Formula & Theory & Remark & Result \\
\hline
Pm-3m Sc3InN(110) on Pbam Bi2Al4O9(010) & r²SCAN+rVV10 with HSE06 band edges & this method failed a lab check: a barrier's change between two metals on one substrate & n-type Schottky barrier 0.157 eV; p-type Schottky barrier 3.70 eV \\
P-3m1 AgScSe2(0001) on R-3m RbTbS2(0001) & r²SCAN+rVV10 with HSE06 band edges & 4f levels left out & ΔE_v (AgScSe₂ relative to RbTbS₂) 1.36 eV; ΔE_c (AgScSe₂ relative to RbTbS₂) -0.416 eV \\